We ran DFT (LDA) on stishovite (silicon dioxide) (+4.5% shear strain between [001] and [110]) and found that its mean distance to the nearest neighbour is 1.748 Å, its shortest distance from O to its first shell of neighbours is 1.733 Å and its longest distance from O to its first shell of neighbours is 1.802 Å.

We ran DFT (r2SCAN) on a 2D sheet of ordered W0.5Mo0.5Te2 (-0.8% biaxial strain in its plane) and found that its mean distance to the nearest neighbour is 2.722 Å, its height between the outermost atoms is 3.608 Å, its shortest distance from W to its first shell of neighbours is 2.721 Å and its longest distance from W to its first shell of neighbours is 2.724 Å.

We ran DFT (LDA) on a sheet of MoS2 and found that its mean distance to the nearest neighbour is 2.375 Å, its height between the outermost atoms is 3.103 Å, its lattice constant a is 3.116 Å and its mean distance from the S site to its 3 nearest neighbours is 2.375 Å.

We ran DFT (PBEsol) on ordered In0.5Ga0.5P0.5Sb0.5 in P3m1 (on the lattice of InGaAsSb) and found that its mean distance to the nearest neighbour is 2.600 Å and its mean distance from the P site to its 4 nearest neighbours is 2.565 Å.

We ran DFT (PBE) on CdSeO4 in Cmcm (+2.25% uniaxial strain along [100], other dimensions held) and found that its mean distance to the nearest neighbour is 1.767 Å, its shortest distance from Cd to its first shell of neighbours is 2.246 Å and its longest distance from Cd to its first shell of neighbours is 2.412 Å.

When Tl2SiBrI5 in I4mm (on the lattice of Cs2SiBrI5) is calculated with DFT (PBEsol), the mean distance to the nearest neighbour is 2.788 Å and the mean distance from the Tl site to its 12 nearest neighbours is 4.001 Å.

When LaPd3Se4 in Pm-3n (+1.5% biaxial strain in the (110) plane, other dimensions held) is calculated with DFT (PBE), the mean distance to the nearest neighbour is 2.612 Å, the shortest distance from Se to its first shell of neighbours is 2.540 Å and the longest distance from Se to its first shell of neighbours is 2.546 Å.

When ZnGa2O4 in Fd-3m (on the lattice of ZnAl2O4) is calculated with DFT (LDA), the mean distance to the nearest neighbour is 1.893 Å and the mean distance from the Ga site to its 6 nearest neighbours is 1.928 Å.

We ran PBE+D3(BJ) on TaWMo2S8 in Pmm2 (+3.6% uniaxial strain along [100], other dimensions held) and found that its mean distance to the nearest neighbour is 2.413 Å, its shortest distance from S to its first shell of neighbours is 2.405 Å and its longest distance from S to its first shell of neighbours is 2.454 Å.

We ran DFT (r2SCAN) on A15 Mo3Ir (+1.5% biaxial strain in the (110) plane, other dimensions held) and found that its mean distance to the nearest neighbour is 2.580 Å, its shortest distance from Ir to its first shell of neighbours is 2.790 Å and its longest distance from Ir to its first shell of neighbours is 2.817 Å.

When 2H-WSSe in P6_3mc (+1.8% shear strain between [0001] and [11-20]) is calculated with PBE+D3(BJ), the mean distance to the nearest neighbour is 2.450 Å, the shortest distance from Se to its first shell of neighbours is 2.529 Å and the longest distance from Se to its first shell of neighbours is 2.532 Å.

We ran DFT (PBE) on CoNiGe2 in Pmn21 (+2% biaxial strain in the (001) plane, other dimensions held) and found that its mean distance to the nearest neighbour is 2.366 Å, its shortest distance from Ni to its first shell of neighbours is 2.354 Å and its longest distance from Ni to its first shell of neighbours is 2.912 Å.

When ordered Ta0.5Nb0.5Pt3 in P4/mmm (on the lattice of TaNbCo6) is calculated with DFT (PBE), the mean distance to the nearest neighbour is 2.568 Å and the mean distance from the Pt site to its 12 nearest neighbours is 2.568 Å.

We ran DFT (PBEsol) on platinum silicide in Pnma (on the lattice of NiSi) and found that its mean distance to the nearest neighbour is 2.309 Å and its mean distance from the Pt site to its 10 nearest neighbours is 2.473 Å.

When a 2D sheet of HfSnSSe3 (-1.5% biaxial strain in its plane) is calculated with DFT (PBEsol), the mean distance to the nearest neighbour is 2.597 Å, the height between the outermost atoms is 3.223 Å, the shortest distance from Sn to its first shell of neighbours is 2.664 Å and the longest distance from Sn to its first shell of neighbours is 2.748 Å.

When C15 SrPd2 (on the lattice of SrRh2) is calculated with DFT (PBEsol), the mean distance to the nearest neighbour is 2.852 Å and the mean distance from the Pd site to its 6 nearest neighbours is 2.697 Å.

When CsCl-type TiCo (-2.25% uniaxial strain along [111], other dimensions held) is calculated with DFT (PBE), the mean distance to the nearest neighbour is 2.515 Å, the shortest distance from Ti to its first shell of neighbours is 2.515 Å and the longest distance from Ti to its first shell of neighbours is 2.566 Å.

When InGa2AlO6 in R3 (-3% uniaxial strain along [11-20], other dimensions held) is calculated with DFT (PBEsol), the mean distance to the nearest neighbour is 1.907 Å, the shortest distance from Ga to its first shell of neighbours is 1.909 Å and the longest distance from Ga to its first shell of neighbours is 2.104 Å.

When ordered YGa0.5In0.5N2 in I-4m2 (on the lattice of Y2ScInN4) is calculated with DFT (PBE), the mean distance to the nearest neighbour is 2.310 Å and the mean distance from the Ga site to its 6 nearest neighbours is 2.335 Å.

We ran r²SCAN+D3(BJ) on B1 lithium chloride (remark: doubtful) and found that its mean distance to the nearest neighbour is 2.519 Å.

When ordered In0.25Ga0.25Al0.5P in P-42m (-3.6% uniaxial strain along [001], other dimensions held) is calculated with DFT (PBE), the mean distance to the nearest neighbour is 2.385 Å, the shortest distance from In to its first shell of neighbours is 2.510 Å and the longest distance from In to its first shell of neighbours is 2.510 Å.

We ran DFT (r2SCAN) on a 2D sheet of WAsBr (+0.5% biaxial strain in its plane) and found that its mean distance to the nearest neighbour is 2.586 Å, its height between the outermost atoms is 3.513 Å, its shortest distance from W to its first shell of neighbours is 2.568 Å and its longest distance from W to its first shell of neighbours is 2.621 Å.

We ran DFT (PBEsol) on platinum dialuminide in Fm-3m (on the lattice of PtIn2) and found that its mean distance to the nearest neighbour is 2.760 Å and its mean distance from the Al site to its 4 nearest neighbours is 2.760 Å.

When calcite-type ferrous carbonate (on the lattice of MnCO3) is calculated with DFT (PBEsol), the mean distance to the nearest neighbour is 1.473 Å and the mean distance from the Fe site to its 6 nearest neighbours is 2.170 Å.

We ran DFT (PBEsol) on a 2D sheet of tungsten telluride (-1% biaxial strain in its plane) and found that its mean distance to the nearest neighbour is 2.703 Å, its height between the outermost atoms is 3.651 Å, its shortest distance from Te to its first shell of neighbours is 2.703 Å and its longest distance from Te to its first shell of neighbours is 2.703 Å.

We ran DFT (PBEsol) on ordered GeS1.5Se0.5 in Imm2 (on the lattice of Sn2S3Se) and found that its mean distance to the nearest neighbour is 2.498 Å and its mean distance from the Ge site to its 6 nearest neighbours is 2.529 Å.

We ran DFT (PBEsol) on ordered Sc0.5In0.5N in C2/m (+0.75% shear strain between [001] and [010]) and found that its mean distance to the nearest neighbour is 2.250 Å, its shortest distance from N to its first shell of neighbours is 2.221 Å and its longest distance from N to its first shell of neighbours is 2.345 Å.

When a sheet of MoTe2 (+2.4% biaxial strain in its plane) is calculated with DFT (PBEsol), the mean distance to the nearest neighbour is 2.722 Å, the height between the outermost atoms is 3.549 Å, the shortest distance from Te to its first shell of neighbours is 2.722 Å and the longest distance from Te to its first shell of neighbours is 2.722 Å.

We ran DFT (PBEsol) on Fe3CoPd3 in Imm2 (on the lattice of Fe3CoNi3) and found that its mean distance to the nearest neighbour is 2.428 Å and its mean distance from the Pd site to its 12 nearest neighbours is 2.496 Å.

When NaBaCeSbO6 in F-43m (-0.5% uniaxial strain along [111]) is calculated with DFT (PBEsol) (remark: doubtful: the cells may differ in a second way, such as a distortion that only some of them made, so their differences needn't come from the stated change), the mean distance to the nearest neighbour is 2.190 Å, the shortest distance from Ce to its first shell of neighbours is 2.196 Å and the longest distance from Ce to its first shell of neighbours is 2.205 Å.

When ordered Sc0.5Ga0.5N in C2 (on the lattice of ScInN2) is calculated with DFT (PBE), the mean distance to the nearest neighbour is 2.140 Å and the mean distance from the Ga site to its 6 nearest neighbours is 2.312 Å.

We ran DFT (PBE) on ordered Ge0.375Si0.625 in Pm (-2.4% uniaxial strain along [100], other dimensions held) and found that its mean distance to the nearest neighbour is 2.373 Å, its shortest distance from Ge to its first shell of neighbours is 2.371 Å and its longest distance from Ge to its first shell of neighbours is 2.475 Å.